{"compound": "polar orthorhombic (space group No. 29) ZrO2 co-substituted with Al (3.12% of cation sites) and Y (3.12% of cation sites) plus compensating O-site vacancies (1.56% of O sites)", "system": "fully relaxed, one Zr30AlYO63 SQS, uniform switching through the tetragonal P4_2/nmc structure", "method": "LDA", "remark": "the same calculation in r2SCAN+rVV10 missed its lab check; real films switch at far lower fields", "homogeneous-switching coercive field from the path's steepest slope, forward [MV/cm]": 9.3, "intrinsic E_c from the steepest slope of the path (backward) [MV/cm]": 9.1}